DFT results

m-hafnium oxide, niobium–fluorine complex (Nb_Hf–Fᵢ), charge +1, spin 1/2, about C1 symmetry, nucleus: Hf with 7 O at 2.06 to 2.22 Å, 2.18 Å from the atom with the most spin
functional: PBEsol on HSE06 geometries
net spin on the atom (in its Voronoi cell): -0.011 electrons

reaction Mo((CH3)3CN)2(N(CH3)2)2* → Mo((CH3)3CN)2(N(CH3)2)* + N(CH3)2* on Si-terminated tetragonal MoSi2(112) precovered with 4.8 Cl per nm², periodic surface cell of 1.65 square nanometres
functional: r²SCAN+rVV10//rev-vdW-DF2
remark: the same calculation in rev-vdW-DF2 missed its lab check on clean surfaces' barriers; the surface itself rearranges; the layer rearranges into a higher form than its reference, and a lower one may exist
activation barrier from the adsorbed reactant: 1.30 eV

niobium disilicide (NbSi₂) (space group P6₂22), vanadium substitutional on niobium
functional: RPBE on r²SCAN geometries
remark: not checked against measurements
solution energy (against bulk V and bulk Nb): 0.46 eV

the aqueous cleavage of the Si-O bond of Si(OCH3)2(CH2OC(O)(CH2CH2CH3))-OCH3 by acid hydrolysis with H3O⁺, 3 further explicit waters, etchant at 1 mol/L, associative path
functional: PBE0-D3(BJ)/SMD//B3LYP-D4
remark: this method missed its lab check; probably too high, as the hydronium must stay beside the bond
Gibbs energy of the product complex relative to the separated reactants (25 °C): 17.2 kJ/mol

amorphous In-Ga-Zn oxide (In:Ga:Zn = 10:1:1), In atom (bonded to 5 O; to 6 O without the defect; 2.00 Å from the defect) at an O vacancy (charge +2; the missing O was bonded to 3 In and 1 Zn; nearest metals In at 2.0 Å, Zn at 2.2 Å, In at 2.2 Å, In at 2.9 Å and Zn at 3.1 Å)
functional: LAK on r²SCAN geometries
remark: such values missed their lab check, which had only other elements; a learned potential made the glass; includes a lasting rearrangement of the glass; the sign means little, as η is near 1
quadrupole coupling C_Q of ¹¹⁵In: 309 MHz

hexagonal gallium nitride, lithium–scandium complex (Li_Ga–Sc_Ga), charge 0, spin 1, about Cs symmetry, nucleus: Li with 4 N at 1.93 to 2.22 Å, part of the defect, 2.22 Å from the atom with the most spin
functional: DD-PBE0 on HSE06 geometries
isotropic ⁷Li hyperfine coupling a: -6.06 MHz
axial ⁷Li hyperfine coupling b (A∥ = a + 2b): -1.44 MHz
quadrupole coupling eQVzz/h of ⁷Li: 0.34 MHz
net spin on the atom (in its Voronoi cell): 0.057 electrons

Al₂Sc (space group Fd3̄m), free-standing 1.96 nm thick (111) film, 17 atomic layers thick, Al surface and Sc subsurface layers on each side, 1.64 Å apart before relaxation
functional: r2SCAN
remark: this method missed its lab check on elements' work functions
work function: 4.36 eV

reaction Hf(CH3NCH2)(N(CH3)2)2(Cp)* → Hf(N(CH3)2)2(Cp)* + CH3NCH2* on Hf/N-terminated HfN(100)
functional: rev-vdW-DF2
remark: this method missed its lab check; only an estimate, as no saddle converged
activation barrier from the adsorbed reactant: 0.94 eV